crystal & symmetry & system & theory & remark & result \\
\hline
β-Si$_{3}$N$_{4}$ & - & substitutional phosphorus impurity at the nitrogen site, on the 6h site with 3 Si neighbours at a mean 1.74 Å & r2SCAN & this charge state isn't settled & Bader charge of the P atom (defect charge -4) -1.76 e \\
cristobalite-like GeSe$_{2}$ & I-42d & substitutional phosphorus impurity at the germanium site & r2SCAN+rVV10 & - & Bader charge of the P atom (defect charge +1) 0.51 e; Bader charge of the P atom (defect charge -1) 0.41 e \\